Computed values

When Sc2In3YSb6 in P3m1 is calculated with MACE-MPA-0 (machine-learned potential), the ΔEf is -0.39 eV/atom.

When Co2O in Pnnm (constrained to the Co2N lattice) is calculated with r2SCAN meta-GGA, the DOS within ~0.4 eV of EF is 0.731 states/eV per atom, the spin polarization near EF is -89.51 % and the maximum local spin moment is 1.977 μ_B.